Calculations on MoCl5 adsorbed on a full inhibitor layer of acetic acid (bound by AcOH + NH2* → C2H3O2* + NH3; 4.3 per nm²) on amorphous Si3N4 film surface with NH2 and NH site densities of 4.3 and 4.3 nm⁻², respectively (1.16 nm² of surface per supercell) with transition-state theory on rev-vdW-DF2//r2SCAN+rVV10 (remark: not checked against measurements; one patch of a glass that a learned potential made; the slab has a lower form; with estimated vibrations) yield a log10 of the rate constant of molecular desorption in s⁻¹ (250 °C) of 12.5.
Calculations on the reaction CH3CH* + O* → CH2CH* + OH* on Mo(110) with RPBE//rev-vdW-DF2 (remark: not checked against measurements) yield a reaction energy (each species adsorbed separately) of 0.55 eV.
Calculations on monoclinic β-Ga2O3 (C2/m) with 4.17% of the Ga atoms replaced by Ce (1.6×10²¹ cm⁻³) (uncharged dopants in a regular array, each next to 6 oxygen atoms, r2SCAN lattice as before doping, mirror-only site symmetry, SOC ignored) with TASK on r2SCAN geometries (remark: not checked against measurements; dopant states pin the Fermi level, so the carrier count is an estimate) yield a band velocity relative to the undoped band's (corrected for the array's band folding, conduction band, at the level that 0.5 electrons per dopant would reach) of 0.99, a spectral weight kept by the unfolded band (conduction band, at the level that 0.5 electrons per dopant would reach) of 89 %, a share of the band on Ce (conduction band, at the level that 0.5 electrons per dopant would reach) of 2.7 % and a share of the band on the replaced atom before doping (conduction band, at the level that 0.5 electrons per dopant would reach) of 2.2 %.
With PBE0-D3(BJ)//ωB97X-D3(BJ), we obtain for the post-reactive complex for GaF3 + BH3 → GaHF2 + BH2F (ligand exchange, gas phase) (S = 0) (remark: not checked against measurements) an enthalpy at 298 K relative to the separated reactants of -180.5 kJ/mol.